Simulation summary

r²SCAN on r²SCAN+rVV10 geometries gives a slab model of the tetragonal HfO$_{2}$ (101) surface (P42/nmc, free-standing, 5 cation layers) (H$_{2}$O adsorbed on both surfaces at 5 per 45 Å² each, indexed to lattice parameters 3.6, 3.6 and 5.2 Å) (remark: not checked against measurements; it may have no barrier to the lower form; some molecules are loosely bound and turn easily; sensitive to the arrangement of H; only metastable) a magnitude of the difference between its faces' vacuum levels of 0.00 eV.
LDA on r²SCAN+rVV10 geometries gives a free-standing (001) film of 6 cation layers cut from monoclinic (P21/c) ZrO2 (with 2 HF taken up on each face per 27 Å² cell) (remark: not checked against measurements; sensitive to the arrangement of H) a magnitude of the difference between its faces' vacuum levels of 0.00 eV.
r²SCAN on r²SCAN+rVV10 geometries gives a free-standing (001) film of 6 cation layers cut from monoclinic (P21/c) Hf0.5Zr0.5O2 (Hf and Zr in alternate planes, with 2 × (O replaced by NH) on each face per 27 Å² cell) (remark: not checked against measurements; sensitive to the arrangement of H) a magnitude of the difference between its faces' vacuum levels of 0.42 eV.
r²SCAN+rVV10 gives an isolated slab of 6 cation layers cleaved from bulk rutile TiO$_{2}$ (P42/mnm) along the (100) plane ((2×2) surface cell of 54 Å², 1 NH$_{3}$ adsorbed per side) (remark: not checked against measurements; sensitive to the arrangement of H) a magnitude of the difference between its faces' vacuum levels of 0.01 eV and a change in ionisation energy from the bare film (from the bulk band edge, mean of both faces) of -1.21 eV.